Simulation summary

Task: estimate the r2SCAN meta-GGA result for dissolved Sc in Hf1 N1 (Fm-3m) (rich limits set by the pure elements or spontaneous vacancies, ignoring other compounds) (remark: this method missed its lab check).
Answer: equilibrium activation energy for diffusion by the Hf vacancy mechanism, relative to its most stable site (Hf-rich limit) 5.60 eV and N-rich equilibrium activation enthalpy of diffusion via V_Hf, with its most stable site as the zero of energy 4.71 eV